Simulation summary

substitutional N at the O site in amorphous InGaZnO4 quenched at 3 K/ps (at an O site originally bonded to Ga at 1.84 Å, In at 2.06 Å, In at 2.12 Å) was studied in DFT (r2SCAN) (remark: a learned potential made the glass; not checked against measurements, and a related check on crystals missed; one site in one model), where its reaction energy of filling the O vacancy (negative if favourable) (from ½N2, charge 0 when empty and -1 when filled, Fermi level at the conduction band minimum) equals 0.18 eV and its reaction energy of filling the O vacancy (negative if favourable) (from ½N2, charge +2 when empty and -1 when filled, Fermi level at the conduction band minimum) equals 0.49 eV.